Computed values

Task: estimate the r²SCAN result for an O atom (bonded to 2 Ga and 1 Zn; 3.45 Å from the defect) at interstitial H (charge +1; as a hydroxyl; nearest metals Ga at 2.3 Å, Zn at 2.5 Å, Zn at 2.5 Å, Ga at 2.9 Å and Ga at 3.1 Å) in amorphous gallium-zinc oxide (2:1 Ga:Zn) (remark: not checked against measurements; a learned potential made the glass; without the cell's charged background, about 0.2 eV higher per unit of positive charge; with the core hole its sign may differ).
Answer: O 1s binding energy shift in the initial-state approximation, relative to the O mean in the pristine film 0.17 eV and initial-state ΔBE(O 1s) vs. the same atom without the defect 0.15 eV